Computed values

We ran DFT (PBEsol) on adsorbed atomic Cl on the (0001) surface of Ru (ruthenium metal) in #194 (Cl adsorbed in an hcp hollow at the close-packed B-type step ({111}-like microfacet) and coordinated to 1 edge and 2 terrace Ru, one adsorbate per 8.1 Å of step, unreconstructed stepped (01-19) surface, alternating A- and B-type steps, average terrace width 10.5 Å) (remark: not checked against measurements; on a coarse k-mesh; may be a saddle) and found that its E − E(most stable step site) is 0.35 eV. When adsorbed atomic Se on the (111) surface of Cu (copper) in #225 (unreconstructed, with the A step (close-packed, with a square microfacet), on the vicinal (557) surface with terraces 12.4 Å wide, one Se per 7.6 Å of step, with Se at the step, bonded to 1 Cu of the step's foot, 2 Cu of the terrace and 1 Cu of the step's edge) is calculated with DFT (PBEsol) (remark: not checked against measurements; on a coarse k-mesh; may be a saddle), the E − E(most stable step site) is 0.47 eV. When adsorbed atomic O on the (111) surface of Rh (metallic rhodium) in #225 (O in an hcp hollow at the {100}-microfaceted (A) step of unreconstructed (557), coordinated to 2 terrace Rh and 1 Rh at the base of the step, terrace width 13.1 Å, O spacing 8.0 Å along the step) is calculated with DFT (PBEsol) (remark: not checked against measurements; on a coarse k-mesh; may be a saddle), the E − E(most stable step site) is 0.50 eV. When adsorbed atomic F on the (110) surface of Mo (molybdenum) in #229 (unreconstructed vicinal (5 4 -1) surface, steps along [1-11], terrace width 11.5 Å, one F per 8.1 Å of step length, F at a step site coordinated to 2 terrace and 1 step-foot Mo atoms) is calculated with DFT (PBEsol) (remark: not checked against measurements; on a coarse k-mesh; may be a saddle), the E − E(most stable step site) is 0.92 eV. We ran DFT (PBEsol) on adsorbed atomic S on the (111) surface of Ag (elemental silver) in #225 (unreconstructed (332) vicinal face with 13.2 Å terraces, close-packed B ledges (triangular microfacets) decorated with one sulfur atom per 8.6 Å, each attached to 2 Ag of the ledge's top edge) (remark: not checked against measurements; on a coarse k-mesh; may be a saddle) and found that its E − E(most stable step site) is 0.74 eV. We ran DFT (PBEsol) on adsorbed atomic H on the (111) surface of Pt (platinum) in #225 (unreconstructed (332) vicinal face with 12.8 Å terraces, close-packed B ledges (triangular microfacets) decorated with one hydrogen atom per 8.3 Å, each attached to 1 Pt of the ledge's top edge) (remark: not checked against measurements; on a coarse k-mesh; may be a saddle) and found that its E − E(most stable step site) is 0.12 eV.